| Compound | Case | Theory | Al-Al distance in the product between the atoms that were meant to bond [Å] |
|---|---|---|---|
| bare AlN(0001) with a (2×2) Al adatom reconstruction | reaction Al(CH3)3(g) → Al(CH3)2* + CH3* (dissociative adsorption; Al(CH3)2 goes to the Al rest atom and CH3 to the Al adatom) at an adatom and the nearest rest atom (bare Al and bare Al), computational cell spanning 1.00 nm^2 | r²SCAN+rVV10 | 2.99 |